DFT results

Calculations on CaHgTi2O6 [#146] with G0W0 from r2SCAN, before the exciton yield a theoretical band gap by G0W0, before the exciton of 3.33 eV.
With G0W0 from r2SCAN, before the exciton, we obtain for Tl2Ta3NbO11 [#15] a theoretical band gap by G0W0, before the exciton of 3.52 eV.
With G0W0 from r2SCAN, before the exciton, we obtain for ZnBe4(CN2)5 [#82] a theoretical band gap by G0W0, before the exciton of 6.17 eV.
Calculations on GeNbCl5F3 [#2] with G0W0 from r2SCAN, before the exciton yield a theoretical band gap by G0W0, before the exciton of 4.37 eV.
With G0W0 from r2SCAN, before the exciton, we obtain for SrHg3Ti4O12 [#204] a theoretical band gap by G0W0, before the exciton of 3.21 eV.
With G0W0 from r2SCAN, before the exciton, we obtain for SbAs9Cl26 [P1] a theoretical band gap by G0W0, before the exciton of 3.60 eV.
With G0W0 from r2SCAN, before the exciton, we obtain for SnTa2O6 [C2/c] a theoretical band gap by G0W0, before the exciton of 3.76 eV.
With G0W0 from r2SCAN, before the exciton, we obtain for CdZn3(CN2)4 [#121] a theoretical band gap by G0W0, before the exciton of 4.70 eV.
With G0W0 from r2SCAN, before the exciton, we obtain for Si3O6S [Cm] a theoretical band gap by G0W0, before the exciton of 4.20 eV.
Calculations on BeScAlTiO6 [Pna21] with G0W0 from r2SCAN, before the exciton yield a theoretical band gap by G0W0, before the exciton of 6.02 eV.
With G0W0 from r2SCAN, before the exciton, we obtain for KAuS [#62] a theoretical band gap by G0W0, before the exciton of 3.71 eV.
Calculations on CaAuTiNbO6 [#146] with G0W0 from r2SCAN, before the exciton yield a theoretical band gap by G0W0, before the exciton of 2.87 eV.
Calculations on zincblende RuC with G0W0 from r2SCAN, before the exciton yield a theoretical band gap by G0W0, before the exciton of 0.77 eV.
With G0W0 from r2SCAN, before the exciton, we obtain for ZnThF6 [R-3m] a theoretical band gap by G0W0, before the exciton of 9.57 eV.
Calculations on C16H20B2N2 [#2] with G0W0 from r2SCAN, before the exciton yield a theoretical band gap by G0W0, before the exciton of 3.88 eV.
With G0W0 from r2SCAN, before the exciton, we obtain for LiBO2 [#36] a theoretical band gap by G0W0, before the exciton of 8.76 eV.
With G0W0 from r2SCAN, before the exciton, we obtain for LaGaN2 [#61] a theoretical band gap by G0W0, before the exciton of 3.22 eV.
With G0W0 from r2SCAN, before the exciton, we obtain for MgZn7Te8 [#216] a theoretical band gap by G0W0, before the exciton of 2.61 eV.
Calculations on cubic CaTiO3 [Pm-3m] with G0W0 from r2SCAN, before the exciton yield a theoretical band gap by G0W0, before the exciton of 3.74 eV.
Calculations on Tl2ZrTa2WO11 [#2] with G0W0 from r2SCAN, before the exciton yield a theoretical band gap by G0W0, before the exciton of 3.15 eV.
With G0W0 from r2SCAN, before the exciton, we obtain for GaAlP2 [I-42d] a theoretical band gap by G0W0, before the exciton of 2.52 eV.
Calculations on Si3O6At [#12] with G0W0 from r2SCAN, before the exciton yield a theoretical band gap by G0W0, before the exciton of 4.15 eV.